{"compound": "rhombohedral TiMn2Co6As6", "space_group": "#148", "method": "PBEsol", "formation energy [eV/atom]": -0.24}